Calculated properties

According to DFT (r2SCAN), CuMoO4 [P-1] has an energy above the convex hull of 28 meV per atom, a cohesive energy Ec of 5.10 eV atom⁻¹ and a mass density of 5.14 g/cm^3.